Computed values

With rev-vdW-DF2, we obtain for cyclo-[C(C(CH₂)(CH₃))CHCHC(CH₃)(O)CHCH] on Ru(101̄1) a sum of net atomic Bader charges over the adsorbate of -1.10 e, a ΔΦ (after minus before adsorption) at one adsorbate per 1.59 nm² of -0.79 eV and a harmonic ν_max of the adsorbate of 3091 cm⁻¹.
With rev-vdW-DF2, we obtain for PF₃ adsorbed on Mo(110) with an O precoverage of 6.8 nm⁻² (in-plane cell area 1.75 nm²) a sum of net atomic Bader charges over the adsorbate of -0.25 e, an adsorption-induced work function change of 0.16 eV and a harmonic ν_max of the adsorbate of 800 cm⁻¹.
Calculations on RuCpEt(CO)2 adsorbed on α-cristobalite SiO2(101) with 4.9 single silanols per nm² (undissociated, 0.61 molecules/nm²) with r2SCAN+rVV10 yield an adsorbate charge state from Bader charge analysis (net charge, electron gain negative) of 0.06 e and a shift in the local vacuum level above the surface upon adsorption of -0.49 eV.